DFT results

formula, space group, case, functional, remark, result
α-cristobalite SiO2(101) with 4.9 single silanols per nm², -, "recoil ejection of OH from the surface, OH recoiling as a unit along the outward normal, bound to the surface by 1 O–Si bond, its O initially 0.18 Å below the uppermost atom, 1.63 nm² supercell at 0 K", r2SCAN, -, interatomic distance in the O–Si bond to the surface before momentum transfer 1.63 Å; O-H bond length within the group (before the kick) 0.97 Å; pre-recoil total Bader charge of the fragment -0.79 e; QTAIM charge of the kicked O atom prior to the kick -1.48 e; mean Bader charge on the bonded Si neighbors before the kick 3.23 e
near-interface oxygen vacancy in the a-HfO2/a-InGaZnO4 stack with 2 Y substituted for 2 Hf next to the vacancy, -, "a-HfO2 side of interface 1, d = 0.0 Å", r2SCAN, one site in one model; one charge is only metastable; includes a wider rearrangement of the stack; the same calculation in HSE06 missed its lab check, "ε(-1/-2) − E_VBM, a-InGaZnO4 1.76 eV"
amorphous SiOCN with 11% H (modelled as Si40O40N18C10H14), -, "one CO2 molecule, at one cell's lowest site, centred 2.93 Å from the nearest atom of the undisturbed glass, closest contact O to H 2.40 Å", r²SCAN+rVV10, "not checked against measurements; the glass is a bond-switching model; for the intact gas, which may also react with the glass", "binding energy of the dissolved species in the host (free gas as zero, negative if bound) -0.54 eV; E_sol(with ZPE) − E_sol(without ZPE) 0.02 eV"
gaseous GaClBr, -, name: bromochlorogallium, ωB97M-V//ωB97X-D3(BJ), -, Ga 4s component of the MO emptied upon vertical ionization 38 %; Br 4p component of the MO emptied upon vertical ionization 23 %; Cl 3p component of the MO emptied upon vertical ionization 17 %; Ga 4p component of the MO emptied upon vertical ionization 16 %; proportion of the orbital losing an electron on vertical ionization that is not described by the free atoms' occupied shells 6 %; root-mean-square radius of the orbital emptied on vertical ionisation 2.0 Å
splitting of chemisorbed Ti(CH3)Cl3 into adsorbed Ti(CH2)Cl3 and a hydrogen adatom on Si-terminated C54-type TiSi2(111), -, -, rev-vdW-DF2, this method missed its lab check, activation energy from the adsorbed reactant 0.97 eV; E_TS − E(gas-phase reactant) -0.13 eV
decomposition of adsorbed Al(CH3CH(CH2)CH3)I2 to surface-bound Al(CH3CH(CH2)CH3)I and one I adatom on the Al-terminated (110) surface of Al3Ti, -, -, rev-vdW-DF2, this method puts whole depositions too far uphill; an adsorbate has partly split, ΔE of reaction with adsorbates at infinite separation 0.03 eV
VSi2, P6222, "(11-22) surface, outer planes as cut: VSi2/VSi2/VSi/Si at depths of 0.0/0.3/1.5/1.6 Å", r²SCAN+rVV10//rev-vdW-DF2, not checked against measurements, γ_surf 2.56 J/m²
decomposition of surface-bound CHNH to surface-bound HCN and hydrogen adatom on Ni(111), -, -, r²SCAN+rVV10//rev-vdW-DF2, the same calculation in rev-vdW-DF2 missed its lab check, activation energy from the adsorbed reactant 1.24 eV
the reaction Mo(CO)6* → Mo(CO)5* + CO* on Mo(110) precovered with 4.6 O per nm², -, 1.75 nm² cell, rev-vdW-DF2, this method missed its lab check on clean surfaces' barriers, "activation energy from the adsorbed reactant 0.31 eV; E_TS − E(gas-phase reactant) -3.89 eV; change in apparent activation energy relative to the clean surface, both measured from the gas phase 0.72 eV"
amorphous InGaZnO4 surface at a coverage of 6.9 OH per nm², -, "Ga atom (in C2H6Ga; bonded to 2 C, and to 2 O of the surface) of reacted GaMe3 (split into C2H6Ga (on O) and CH3 (on Ga)), adsorbed at an areal density of 0.86/nm²", PBEsol ΔSCF on r²SCAN+rVV10 geometries, "its lab check passed, but had no case like this; one small patch, and a learned potential made the glass; the surface is metastable, as it has a lower form; other products may be lower", Ga 2p3/2 BE shift from the substrate signal 0.14 eV
an O vacancy in amorphous In-Zn oxide (In:Zn = 5:1), -, "174-atom sample no. 4, Fermi level at the conduction band minimum, against ½O2", HISS, a learned potential made the glass; not checked against measurements; corrected for the glass's own relaxation, "sum of the lowest formation energy and the long-range migration barrier, charge +2 3.37 eV"
gas-phase reaction NHF2 → NF2 + H, -, -, CCSD(T)//PBE0-D3(BJ), not checked against measurements, BDE at 298 K 309.5 kJ/mol
isolated neutral Rb–Hg atom pair, -, "lowest-energy electronic solution found, vs. two non-interacting atoms", scalar-relativistic PBE0, not checked against measurements, pair interaction energy at an interatomic distance of 0.8 Å 669.1 eV; pair interaction energy at an interatomic distance of 0.9 Å 412.8 eV; pair interaction energy at an interatomic distance of 1 Å 259.6 eV; pair interaction energy at an interatomic distance of 1.1 Å 167.4 eV; pair interaction energy at an interatomic distance of 1.2 Å 110.5 eV; pair interaction energy at an interatomic distance of 1.3 Å 74.34 eV
oxygen vacancy in amorphous gallium–zinc oxide (Ga:Zn atomic ratio 1:1), -, "O coordination 2 Ga + 2 Zn, mean of 4 sites, Fermi level at E_C, versus ½O2", HSE06, a learned potential made the glass; not checked against measurements, E_f (q = +2) 4.71 eV
the gas-phase oxidative addition MoCl4 + H2O → MoH(OH)Cl4, -, -, transition-state theory with Eckart tunneling on CCSD(T)//ωB97X-D3(BJ), "the same calculation in ωB97M-V missed its lab check on rates; needs a change of spin, so may be far slower; may be far slower at low pressure; its basis overbinds saddles with such heavy atoms, so the barrier is probably too low", "log10 k (k in cm³ molecule⁻¹ s⁻¹, 100 °C, singlet path, high-pressure limit) -41.0; log10 k (k in cm³ molecule⁻¹ s⁻¹, 200 °C, singlet path, high-pressure limit) -35.2; log10 k (k in cm³ molecule⁻¹ s⁻¹, 300 °C, singlet path, high-pressure limit) -31.4; log10 k (k in cm³ molecule⁻¹ s⁻¹, 400 °C, singlet path, high-pressure limit) -28.6"
polar orthorhombic Hf0.5Zr0.5O2 doped with 6.25% Y (cation-site basis) with both compensating (1.56%) and uncompensated (1.56%) vacancies on the O sites, -, "zero external stress, one special quasi-random Hf15Zr15Y2O62 cell, domain-wall-free switching with interchange of the spacer and polar layers", PBEsol, the same calculation in r2SCAN+rVV10 missed its lab check; an electronic state is unsure; real films switch at far lower fields, "intrinsic E_c from the steepest slope of the path (forward) 9.9 MV/cm; intrinsic coercive field from the maximum slope of the switching path, backward 12.3 MV/cm"